DFT results

Task: estimate the PBEsol+DMFT result for V3MoAl2C2 (P3m1).
Answer: largest screened d-shell local moment in the paramagnetic phase 0.153 μB, largest unscreened (instantaneous) d-shell local moment 1.797 μB and mass enhancement m*/m 1.190

Q: What does PET-OMAD-S (machine-learned potential) give for SrAl2 (P6/mmm, no. 191) (remark: doubtful: it relaxed to a cell whose proportions differ from the given one's by over 8%)?
A: The formation enthalpy is -0.2 eV atom⁻¹.

Task: estimate the PBEsol result for Hf2ZrTiN4 (Pmmm, no. 47).
Answer: compression modulus 279 GPa

Task: estimate the HSE06+D3 result for 4H-SnS2 (+2% uniaxial strain along [11-20]).
Answer: volume per atom 24 Å³ per atom

Q: What does r2SCAN+rVV10 give for VNi2S6 (C2/m)?
A: The volume per atom is 17 Å³ per atom.

Q: What does revTPSS give for Y6PbGe3Si4 (P1, no. 1)?
A: The electronic density of states near the Fermi level (within about 0.4 eV) is 0.436 states/eV per atom.

Q: What does r²SCAN give for Cu3Co4Ni5 (Pmm2, no. 25) (at 5 GPa)?
A: The largest Co–ligand distance in the first coordination shell is 2.528 Å and the (V − V_0)/V_0 is -2.469 %.

Q: What does r²SCAN give for ScCuGa2 (Cmcm, no. 63)?
A: The compression modulus is 105 GPa.

Task: estimate the PBEsol result for TaRh2 (Pnma, no. 62).
Answer: formation enthalpy -0.6 eV atom⁻¹

Q: What does HSE06 give for NaTe (Pbam)?
A: The volume per atom is 29 Å³ per atom.

Task: estimate the evGW@r2SCAN result for Cd4HfSiO8 (P2/m).
Answer: calculated E_gap 2.9 eV

Q: What does HSE06 give for Zn5HgSe3Te3 (P3m1)?
A: The a is 4.238 Å, the length of lattice vector c is 20.87 Å, the crystallographic density D_x is 5.869 g/cc, the nearest-neighbor distance averaged over all atoms is 2.544 Å, the minimum distance from Se to its nearest neighbors is 2.467 Å and the largest Se–ligand distance in the first coordination shell is 2.653 Å.

Q: What does optB88-vdW give for PoBiBr (P3m1, no. 156)?
A: The formation enthalpy is -0.6 eV atom⁻¹.

Q: What does PBEsol give for HfVMo2N4 (P3m1, no. 156) (remark: doubtful: the average over energy may be far from the value at the Fermi level itself, and can even change the other way)?
A: The electronic density of states near the Fermi level (within about 0.2 eV) is 0.444 states/eV per atom.

Q: What does rev-vdW-DF2 give for CTe2 (Pa-3, no. 205)?
A: The calculated smallest direct gap is 1.215 eV.

Q: What does r²SCAN give for Zr3Co2In3 (P-62m, no. 189)?
A: The volume per atom is 19 Å³ per atom.